Computed values

Crystal & Space group & Functional & Mean interlayer spacing ⟨d⟩ [Å] \\
\hline
BiSbSeTe2 & P2_1/m & PBE+D3(BJ) & 9.835 \\